Computed values

[PBEsol on HSE06 bands + spin-orbit coupling] RbK2P in Fm-3m: 300 K electron mobility averaged over x, y and z = 157.5 cm²/Vs
[PBEsol on HSE06 bands + spin-orbit coupling] MgZnSe2 in R3m: 300 K electron mobility averaged over x, y and z = 474.5 cm²/Vs, basal-plane electron mobility at 300 K = 494.5 cm²/Vs, c-axis electron mobility at 300 K = 434.6 cm²/Vs, Tr(μ_h)/3 at T = 300 K = 33.48 cm²/Vs, μ_h (⊥ c, 300 K) = 40.63 cm²/Vs, hole mobility parallel to c at T = 300 K = 19.16 cm²/Vs
[PBEsol on HSE06 bands + spin-orbit coupling] LiZrRuBi in F-43m, #216: 300 K electron mobility averaged over x, y and z = 156.9 cm²/Vs, Tr(μ_h)/3 at T = 300 K = 114.8 cm²/Vs
[PBEsol on HSE06 bands + spin-orbit coupling] zinc-blende CdTe in F-43m, +0.5% uniaxial strain along [111]: 300 K electron mobility averaged over x, y and z = 1207 cm²/Vs, electron mobility μ_e in the loading direction at T = 300 K = 1209 cm²/Vs, mean electron mobility transverse to the applied stress at 300 K = 1205 cm²/Vs, Tr(μ_h)/3 at T = 300 K = 91.46 cm²/Vs, hole mobility along the stress direction at 300 K = 74.55 cm²/Vs, mean hole mobility transverse to the applied stress at 300 K = 99.91 cm²/Vs [observed: unstrained CdTe (F-43m): hole mobility 100 cm²/(V s) (maximum value); unstrained CdTe (zincblende, F-43m): electron mobility 1000 cm²/(V s) (300 K)]